We ran r2SCAN meta-GGA on aluminum-site gold in 2H-AlN (charge state -2) (remark: such values missed their lab check, which had only other elements) and found that its ΔEB(Al 2p) w.r.t. perfect bulk (initial-state approx., 1 atom, 2.9 Å from defect center) is -0.97 eV, its initial-state Al 2p core-level binding-energy shift relative to the perfect crystal, averaged over 2 atoms 3.0 Å from the defect center is -0.98 eV, its initial-state Al 2p core-level binding-energy shift relative to the perfect crystal, averaged over 6 atoms 3.1 Å from the defect center is -1.14 eV, its ΔEB(Al 2p) w.r.t. perfect bulk (initial-state approx., 1 atom, 3.2 Å from defect center) is -1.11 eV and its ΔEB(Al 2p) w.r.t. perfect bulk (initial-state approx., 1 atom, 3.3 Å from defect center) is -1.13 eV.

When N on O's site next to a vacancy of O in rhombohedral LaAlO3 (space group R-3c) (charge +3) is calculated with r2SCAN meta-GGA (remark: such values missed their lab check, which had only other elements), the ΔEB(Al 2p) w.r.t. perfect bulk (initial-state approx., 1 atom, 1.7 Å from defect center) is 0.03 eV, the ΔEB(La 3d) w.r.t. perfect bulk (initial-state approx., 1 atom, 2.4 Å from defect center) is -0.05 eV, the ΔEB(La 3d) w.r.t. perfect bulk (initial-state approx., 1 atom, 2.5 Å from defect center) is 0.30 eV, the initial-state Al 2p core-level binding-energy shift relative to the perfect crystal (single atom 3.1 Å from the defect center, lower value of the 2 inequivalent sites at that distance) is 0.37 eV, the initial-state Al 2p core-level shift (CLS, binding-energy scale) from pristine bulk for one atom in the shell 3.1 Å from the defect center, higher in value of the shell's 2 site classes is 0.43 eV and the ΔEB(La 3d) w.r.t. perfect bulk (initial-state approx., 1 atom, 3.6 Å from defect center) is 0.26 eV.